First-principles data

gaseous Cu(nacnac)(CNMe) (CNMe: methyl isocyanide, nacnac: N,N'-dimethyl-2,4-pentanediiminato) was studied in PBE0-D3(BJ), where its dipole moment equals 4.62 D, its energy of the highest occupied molecular orbital equals -4.77 eV, its calculated HOMO-LUMO separation equals 4.36 eV, its zero-point vibrational energy equals 632.7 kJ mol⁻¹, its S° at T = 298 K equals 551 J/(mol K) and its harmonic frequency of the strongest IR band equals 2261 cm⁻¹.

Within ωB97X-D3(BJ), gaseous Mo(OC6H5)F5 is found to have a dipole moment of 5.60 D.

Within scalar-relativistic r2SCAN, an isolated pair of neutral Ti and Sn atoms (lowest electronic state found, positive if the Sn end is positive) is found to have a dipole moment μ at an interatomic distance of 0.6 Å of -3.63 D, a dipole moment μ at an interatomic distance of 0.7 Å of -2.47 D, a dipole moment μ at an interatomic distance of 0.8 Å of -1.80 D, a dipole moment μ at an interatomic distance of 0.9 Å of -3.67 D, a dipole moment μ at an interatomic distance of 1 Å of -4.51 D and a dipole moment μ at an interatomic distance of 1.1 Å of -6.36 D.

an isolated pair of neutral C and I atoms (lowest electronic state found, positive if the I end is positive) was studied in scalar-relativistic r2SCAN (remark: the basis may hold a barely bound electron too tightly), where its dipole moment μ at an interatomic distance of 0.15 Å equals -2.52 D.